Task: estimate the harmonic transition-state theory on RPBE//rev-vdW-DF2 result for the elementary step CH3CHCH2* + * → CH3CHCH* + H* on CoSi2(111) with Si termination (remark: the saddle has no imaginary mode on a rigid slab; the reactant is unbound in this method, so this means little).
Answer: log10 of the forward rate constant in s⁻¹ (200 °C) 5.9, log10 of the forward rate constant in s⁻¹ (300 °C) 7.0 and log10 of the forward rate constant in s⁻¹ (400 °C) 7.8

Q: What does r2SCAN + transition-state theory with a kT/h prefactor give for V_O defect in the interface region of a-ZrO2 on a-Al2O3 (0.1 Å into the amorphous Al2O3 from interface 1, total charge +1, reaction: H in the O vacancy → the vacancy + H on a nearby anion) (remark: one path at one site in one model; an end point may not be fully relaxed; not checked against measurements)?
A: The log10 of the zero-point-corrected reverse rate per second (at 125 °C) is 7.4 and the log10 of the zero-point-corrected reverse rate per second (at 400 °C) is 9.9.